Q: What does DFT-r2SCAN give for the (101) surface of epsilon-Ti2N in P42/mnm?
A: The surface energy is 2.75 J/m2.

Q: What does Boltzmann equation in r²SCAN+rVV10 give for HgZnTeS in R3m (remark: without scattering by electrons)?
A: The ratio of the best direction's lattice thermal conductivity to the worst's at 300 K by the Boltzmann equation in r2SCAN is 2.01, the lattice thermal conductivity in its worst direction at 300 K by the Boltzmann equation in r2SCAN is 1.12 W/(m K) and the mean lattice thermal conductivity in r2SCAN with dispersion forces at 300 K is 1.87 W/(m K).

Task: estimate the DFT-r2SCAN result for Cu₄MnSe₄ in P4̄3m.
Answer: volume 19.4 Å³/atom

Task: estimate the DFT-r2SCAN result for ScZr2Ni in Cmcm.
Answer: magnetic moment 0.00 μB/atom

Q: What does DFT-r2SCAN give for a (110)-oriented surface of Co₇Al₃ in P4/mmm?
A: The work function is 4.85 eV.

Task: estimate the DFT-HSE06 result for La₃WO₆(BO₃) in P6₃.
Answer: calculated band gap 4.96 eV

Task: estimate the DFT-r2SCAN result for skutterudite BaRu₄Sb₁₂.
Answer: formation energy -0.39 eV/atom

Task: estimate the DFT-HSE06 result for TlLaF₄ in Pnma.
Answer: volume 17.4 Å³/atom

Task: estimate the Boltzmann equation in r²SCAN+rVV10, with C's mass set to 72.6 result for Al₂CS in P3̄m1 (temperature: 300, mass of: C, mass: 72.6).
Answer: share of the lattice thermal conductivity that is tunnelling between modes at 300 K by the Boltzmann equation in r2SCAN, with one element's mass changed 0.18 %, share of the heat-carrying phonons' scattering that is by four-phonon collisions at 300 K by the Boltzmann equation in r2SCAN, with one element's mass changed 2.5 %, free path beyond which half of the heat is carried at 300 K by the Boltzmann equation in r2SCAN, with one element's mass changed 237.9 nm, lattice thermal conductivity along a at 300 K by the Boltzmann equation in r2SCAN, with one element's mass changed 69.40 W/(m K), lattice thermal conductivity along b at 300 K by the Boltzmann equation in r2SCAN, with one element's mass changed 69.40 W/(m K) and lattice thermal conductivity along c at 300 K by the Boltzmann equation in r2SCAN, with one element's mass changed 3.23 W/(m K)

Task: estimate the r²SCAN+rVV10 result for Ba₄Bi₂O in I4mm.
Answer: density 6.28 g/cm³, energy above competing phases -60 meV/atom and cohesive energy 4.12 eV/atom

Q: What does DFT-r2SCAN give for Hf₃NbC₂N₂ in R3̄m?
A: The calculated band gap is 0.00 eV.

Task: estimate the r²SCAN0 result for grossite CaAl₄O₇.
Answer: calculated least direct gap 7.02 eV, density 2.94 g/cm³ and energy above competing phases 10 meV/atom
Measurements on it find a density of 2.86 g/cm³ (monoclinic).

Task: estimate the r²SCAN+rVV10 result for WNi₈ in I4/mmm.
Answer: bulk modulus 250 GPa

Task: estimate the a fit to the RPA's screening (on r²SCAN's bands) result for CuAu-I Ga₀.₅Al₀.₅As.
Answer: inverse range of the screening 1.19 Å⁻¹

Q: What does r²SCAN+rVV10 give for MgSnAs₂ in P4̄m2?
A: The density is 4.46 g/cm³, the energy above competing phases is 20 meV/atom and the cohesive energy is 3.23 eV/atom.

Task: estimate the evGW0 result for Mg₆SiO₈ in Fm3̄m.
Answer: calculated band gap 8.77 eV